DFT results

hybrid DFT (HSE06) run on germanium, carbon-vacancy pair (CGe–VGe), at the measured lattice, charge -3, spin 1/2, about Cs symmetry, nucleus: Ge with 4 Ge at 2.45 to 2.46 Å, 5.8 Å from the atom with the most spin, mean of 2 alike (remark: the isotropic part lacks core polarization) finished: smallest-magnitude principal value of the ⁷³Ge hyperfine tensor = -0.99 MHz, ⁷³Ge principal hyperfine coupling constant of intermediate magnitude = -1.23 MHz, ⁷³Ge A-tensor eigenvalue of largest magnitude = -4.11 MHz